## AlGaInP3 (space group P3m1, trigonal), lattice parameters set to InGaAlAs3 values
DFT (PBEsol) results
hole conductivity effective mass (directional harmonic mean): 0.159 m0
G_Hill: 38.27 GPa
aggregate Young's modulus Y (VRH): 89.47 GPa
C11: 100.1 GPa
C12: 19.94 GPa